First-principles data

crystal  method  remark  surface reaction energy ΔE, each adsorbate in its own cell [eV]
CH3CH(CH2)CH3* dissociation to CH3C(CH2)CH3* + H* on the NiAl(110) surface exposing both Al and Ni  RPBE//rev-vdW-DF2  not checked against measurements  -0.14